Simulation summary

| Formula | Case | Theory | Remark | Result |
|---|---|---|---|---|
| α-cristobalite SiO2(101) terminated by 4.9 non-geminal single silanol groups per nm² | reaction O-Fe(C5H5)* + H2S → O-Fe(SH)* + CpH (co-reactant's ligand exchange; following O-H* + FeCp2 → O-Fe(C5H5)* + CpH; the grafted Fe is bonded to one O and one OH of the surface), surface cell area 1.63 nm² | transition-state theory on r2SCAN+rVV10 | this method missed its lab check on barriers; the products lie above the transition state | log10 of the rate of crossing the barrier in s⁻¹ (from the gas at 1 Torr, per free site, 100 °C) 2.0; log10 of the rate of crossing the barrier in s⁻¹ (from the gas at 1 Torr, per free site, 200 °C) 2.0; log10 of the rate of crossing the barrier in s⁻¹ (from the gas at 1 Torr, per free site, 300 °C) 2.1; log10 of the rate of crossing the barrier in s⁻¹ (from the gas at 1 Torr, per free site, 400 °C) 2.1; log10 of the rate constant of crossing the barrier in s⁻¹ (from the adsorbed state, 100 °C) 6.1; log10 of the rate constant of crossing the barrier in s⁻¹ (from the adsorbed state, 200 °C) 7.5 |
| m-HfO2(-111) surface with mixed hydroxylation, 2.3 bridging and 2.3 terminal OH per nm² | reaction CoCp(CO)2 → Co(C5H5)(CO)* + CO (neutral ligand's displacement), surface cell area 1.31 nm² | transition-state theory on RPBE//r2SCAN+rVV10 | not checked against measurements; a spin crossing wasn't calculated; its electronic state is in doubt; the barrier may be largely the molecule's release from another site | log10 of the rate of crossing the barrier in s⁻¹ (from the gas at 1 Torr, per free site, 100 °C) -24.8; log10 of the rate of crossing the barrier in s⁻¹ (from the gas at 1 Torr, per free site, 200 °C) -19.4; log10 of the rate of crossing the barrier in s⁻¹ (from the gas at 1 Torr, per free site, 300 °C) -15.9; log10 of the rate of crossing the barrier in s⁻¹ (from the gas at 1 Torr, per free site, 400 °C) -13.4 |
| hydroxyl-covered β-Ga2O3(010) surface bearing 5.8 terminal and 5.8 bridging OH groups nm⁻² | reaction OH* + H2O2 → OOH* + H2O (surface group's replacement), surface cell area 1.37 nm² | transition-state theory on rev-vdW-DF2//r2SCAN+rVV10 | not checked against measurements; the products lie above the transition state | log10 of the rate of crossing the barrier in s⁻¹ (from the gas at 1 Torr, per free site, 400 °C) 4.7; log10 of the rate constant of crossing the barrier in s⁻¹ (from the adsorbed state, 100 °C) 8.5; log10 of the rate constant of crossing the barrier in s⁻¹ (from the adsorbed state, 200 °C) 9.3; log10 of the rate constant of crossing the barrier in s⁻¹ (from the adsorbed state, 300 °C) 9.9; log10 of the rate constant of crossing the barrier in s⁻¹ (from the adsorbed state, 400 °C) 10.3 |
| amorphous HfF4 | ligand transfer F* + Zn(CH3)2 → CH3* + ZnF(CH3), which hands CH3 to a top Hf atom (originally bonded to 6 F), 1.39 nm² cell | transition-state theory on r2SCAN+rVV10 | this method missed its lab check on barriers; one site of one small amorphous model; the products lie above the transition state | log10 of the rate of crossing the barrier in s⁻¹ (from the gas at 1 Torr, per free site, 350 °C) 4.2; log10 of the rate constant of crossing the barrier in s⁻¹ (from the start of the path, 150 °C) 11.3; log10 of the rate constant of crossing the barrier in s⁻¹ (from the start of the path, 250 °C) 11.5; log10 of the rate constant of crossing the barrier in s⁻¹ (from the start of the path, 350 °C) 11.7 |